Simulation summary

crystal & space group & system & functional & remark & substitution energy E_sub [eV] \\
\hline
Ba5Cr5O14 & P-3m1 & Mo substituting for Cr (site 3 of 3), 1 in 5 & DFT (PBEsol) & not the ground state; doubtful: the cell isn't fully relaxed & 0.92 \\